Simulation summary

compound, symmetry, system, functional, remark, result
a-InGaZnO (In:Ga:Zn = 3:2:1), -, "O atom (neighbours Ga at 1.81 Å (which has 4 O), Ga at 1.88 Å (5 O), In at 2.10 Å (6 O); 3.44 Å from the defect) at an O vacancy (charge 0; the missing O was bonded to 3 In and 1 Ga; nearest metals In at 1.9 Å, In at 2.1 Å, In at 2.4 Å, Ga at 2.4 Å and Ga at 3.7 Å)", HSE06 ΔSCF on r2SCAN geometries, not checked against measurements; a learned potential made the glass; it may ionize in a larger cell, O 1s BE shift vs. mean O BE of the defect-free film -0.83 eV
alpha-Al2O3, -, "aluminum-site lanthanum next to an interstitial copper atom, charge +1, atom: Al with 6 O at 1.81 to 2.11 Å and 1 Cu at 2.17 Å, 2.2 Å from the defect", r2SCAN, -, net Bader charge on Al in the ground state 2.49 e; shift in the QTAIM atomic charge of Al from its value in the defect-free crystal -0.03 e
reaction Al(CH3)2Cl* → Al(CH3)Cl* + CH3* on Al-terminated RuAl(100) precovered with 2.5 Me-amd per nm², -, "1.61 nm² cell, Me-amd: N,N'-dimethylacetamidinate", optB88-vdW//rev-vdW-DF2, "the same calculation in rev-vdW-DF2 missed its lab check on clean surfaces' barriers; the layer rearranges into a higher form than its reference, and a lower one may exist", "ETS − EIS, with the adsorbed reactant as initial state 0.83 eV"
SiH4 adsorbed on Mo(321) precovered with 7.2 Br per nm², -, 1.11 nm² cell, optB88-vdW//rev-vdW-DF2, the same calculation in rev-vdW-DF2 missed its lab check on clean surfaces; an adsorbed state may be short-lived; it may split as it lands, binding energy to the surface (negative if bound) -0.37 eV
P63mc 4H-SiC with 6.25% Pb occupancy of the C sublattice (3.0×10²¹ cm⁻³), -, "periodic array of neutral dopants, site beside 4 Si (hexagonal), at the undoped r2SCAN lattice, site symmetry 3m, no spin-orbit coupling", HSE06 on r2SCAN geometries, "not checked against measurements; the structure may be peculiar to so small a cell; another form is close in energy, and other methods may prefer it; the doped cell is a semimetal", "calculated average energy of the next-to-lowest dopant band within the band gap, referenced to the valence-band maximum 1.34 eV; calculated onset of the second-lowest impurity band in the band gap above the VBM 0.93 eV; calculated E_top of the second-lowest in-gap impurity band − E_VBM 1.73 eV; band filling of the second-lowest impurity band inside the gap 100 %; Pb weight of the second-lowest in-gap impurity band 34 %; weight on atoms neighboring Pb of the second-lowest impurity band in the band gap 22 %"
reaction Ir(cod)(Cp)* + O* → Ir(cyclo[CCHCHCHCH])(cod)* + OH* on Ir(100), -, "cod: 1,5-cyclooctadiene", harmonic transition-state theory on RPBE//rev-vdW-DF2, "an adsorbate's ring lies on the surface, and has nearly left its metal", "log10 of the reverse rate coefficient in s⁻¹ per surface site at 300 °C, for unit coverages of the reacting species -15.2"
clean In0.5Ga0.5As(110) surface, -, "etch step CH3F(g) → CH3 (on 1 As) + F (on 1 Ga) (CH3F breaking its C-F bond), 1.46 nm² cell", r2SCAN+rVV10, not checked against measurements; the alloy is an ordered stand-in, activation energy Ea with respect to the adsorbed reactant state 0.65 eV; saddle-point energy relative to the separated-reactant asymptote 0.17 eV; reverse activation energy 1.71 eV
gas-phase protonolysis TS for WO2(OH)Cl + H2O → WO2(OH)2 + HCl, -, singlet path, ωB97X-D3(BJ), -, r_W–Cl (breaking bond) 2.78 Å; MBO(W–Cl) for the breaking bond 0.37; r_H–O (breaking bond) 1.27 Å; MBO(H–O) for the breaking bond 0.34; d(W–O) of the forming bond 2.01 Å; Mayer bond order of the forming W-O bond 0.73
bare m-HfO2(001) surface, -, "surface Hf atom (bonded to 6 O, and to F of the adsorbate; 1.1 Å below the adsorbate-free surface's top heavy atom) beside reacted MoF6 (split into F4Mo (on Hf and O) and 2 × F (on Hf)), coverage 0.95 per nm²", r2SCAN ΔSCF on r2SCAN+rVV10 geometries, "its lab check passed, but had no case like this; the surface is metastable, as it has a lower form; its calibration, in a metal, may not carry over; other products may be lower; less sure for a transition metal in a compound", "Hf 4f7/2 binding energy (referenced to the vacuum level of the adsorbate-free surface, calibrated to one measured line) 22.10 eV"
parallel bilayer of H-WTe2 on PtS2 in AbC BcB stacking, -, "sites lettered from the bottom, anions in capitals, strained to a common lattice", rev-vdW-DF2, not checked against measurements; sensitive to the choice of valence shells, energy relative to AbC AbA stacking -13.68 meV per unit cell; d_int (distance between the layers' facing atomic planes) 3.144 Å
wurtzite AlN, No. 186, "aluminum-site germanium next to aluminum-site zirconium, charge 0, atom: N with 3 Al at 1.80 to 2.00 Å and 1 Zr at 2.01 Å, 2.0 Å from the defect", HSE06 ΔSCF on r2SCAN geometries, such values missed their lab check, N 1s core-electron binding energy shift (ΔCEBE) relative to the pristine lattice -1.47 eV
Si2CN4, No. 41, "nitrogen-site bromine, on the 8b site with 1 C neighbours at a mean 1.21 Å", r2SCAN, -, bromine Bader net charge at a total defect charge of +2 0.44 e; bromine Bader net charge at a total defect charge of 0 -0.72 e